Calculated properties

At the G₀W₀@r²SCAN + r²SCAN relaxation energies level, Sb_Si in β-Si3N4 (P63/m) (remark: an unsure finite-size correction; a charge may not be stable; the host's gap may be too narrow; not converged with the cell's size; not checked against measurements) shows a (−2/−3) level relative to the valence band maximum of 5.49 eV.
According to DD-r²SCAN, As on C's site next to a vacancy of C in C (Fd-3m) (in its lowest form at each charge) has a (+1/0) level relative to the valence band maximum of 0.68 eV, a ∂(ε(+1/0) − E_VBM)/∂P of -2 meV/GPa and a pressure derivative of the (+1/0) level depth below the conduction-band minimum of 7 meV/GPa.
According to r²SCAN+rVV10 with HSE06 band edges, Si_Se in wurtzite CdSe (P63mc) (remark: spin-orbit coupling matters here, and is left out) has a (+2/0) level relative to the valence band maximum of 0.61 eV, a (+2/0) level's depth below the conduction band minimum of 0.98 eV, a (0/−1) level relative to the valence band maximum of 1.08 eV and a (0/−1) level's depth below the conduction band minimum of 0.51 eV.
At the HSE06 level, Mo_Ti in rutile (TiO2) (remark: less sure for a partly filled d or f shell; the host's gap is unsure) shows a (+2/+1) level relative to the valence band maximum of 2.18 eV and a (+2/+1) level's depth below the conduction band minimum of 1.23 eV.
At the HISS level, Pt_Hf in monoclinic Hf1 O4 Zr1 (Pc) (net spin 1 μB at charge -1 and 0 μB at charge -2, in a metastable form at charge -2) (remark: this method missed its lab check) shows a (−1/−2) level relative to the valence band maximum of 3.74 eV and a (−1/−2) level's depth below the conduction band minimum of 2.75 eV.
At the r²SCAN+rVV10 level, an adsorbed Cl adatom on a free-standing single puckered layer of SnS (remark: such values missed their lab check) shows a (+1/−1) level relative to the valence band maximum of 0.60 eV, a (+1/−1) level's depth below the conduction band minimum of 1.27 eV and a vacuum-referenced (+1/-1) charge transition level of -4.35 eV.
At the HSE06 level, Ti-for-Mo substitution in a freestanding 2H-phase MoSe2 monolayer (remark: such values missed their lab check) shows a (−1/−2) level relative to the valence band maximum of 1.61 eV, a (−1/−2) level's depth below the conduction band minimum of 0.36 eV and a vacuum-referenced (-1/-2) charge transition level of -4.11 eV.
At the DD-RSH-CAM level, W_Al in wurtzite AlN (P63mc) (remark: spin-orbit coupling matters here, and is left out; less sure for a partly filled d or f shell; a charge may not be stable) shows a (0/−1) level relative to the valence band maximum of 5.38 eV, a (0/−1) level's depth below the conduction band minimum of 1.02 eV, a (−1/−2) level relative to the valence band maximum of 5.54 eV and a (−1/−2) level's depth below the conduction band minimum of 0.85 eV.